1. In2AlN3 (P-3m1): DFT-PBE calculated direct band gap 1.239 eV
2. rhombohedral SrHgO2 (#166): DFT (LDA) calculated direct band gap 2.799 eV
3. orthorhombic silicon disulfide (#72), +1.2% uniaxial strain along [100]: HSEsol calculated direct band gap 4.084 eV
4. zinc-blende boron arsenide, +1% biaxial strain in the (001) plane: GLLB-SC calculated direct band gap 3.600 eV [expt.: unstrained BAs (F-43m): smallest direct gap = 4.12 eV (298 K, ellipsometry)]
5. tetragonal BaBe2N2 (#140), on the lattice of SrBe2N2: HSE06@PBE calculated direct band gap 2.721 eV
6. ScIn3N4 (P3m1): LDA+SOC calculated direct band gap 0.617 eV
7. AlSb (F-43m), -1.5% uniaxial strain along [001]: SCAN calculated direct band gap 1.806 eV [expt.: unstrained AlSb (F-43m): smallest direct gap = 2.3 eV (300 K)]
8. rhombohedral BaTiO3 (R3m): hybrid DFT (HSE06) calculated direct band gap 3.952 eV [expt.: BaTiO3 (tetragonal, P4mm): smallest direct gap = 3.13 eV (single crystal, 298 K, from k^2 extrapolation, optical absorption edge)]